DFT results

## orthorhombic Ca<sub>2</sub>ScInO<sub>5</sub> in Cmc2<sub>1</sub>, #36
r2SCAN results
energy separation ΔE to the next valence band: 0.14 eV

## CrTiV2O10 in P-4m2
r²SCAN+rVV10 results
energy separation ΔE to the next valence band: 0.00 eV

## triclinic C<sub>13</sub>H<sub>16</sub>N<sub>2</sub>O<sub>3</sub>Pd in P-1, #2
r²SCAN+rVV10 results
energy separation ΔE to the next valence band: 0.15 eV

## orthorhombic Na<sub>4</sub>SnTe<sub>4</sub> in P2<sub>1</sub>2<sub>1</sub>2<sub>1</sub>, #19
r²SCAN+rVV10 results
energy separation ΔE to the next valence band: 0.00 eV

## tetragonal Ba<sub>2</sub>RhH<sub>5</sub> in I4mm, #107
r2SCAN results
energy separation ΔE to the next valence band: 2.01 eV

## trigonal BaMgAsH in P3m1, #156
r2SCAN results
energy separation ΔE to the next valence band: 0.26 eV

## monoclinic Li<sub>4</sub>Sr<sub>3</sub>Sn<sub>2</sub>N<sub>6</sub> in C2/m, #12
r2SCAN results
energy separation ΔE to the next valence band: 0.09 eV

## C15H18O4S in P-1
r²SCAN+rVV10 results
energy separation ΔE to the next valence band: 0.04 eV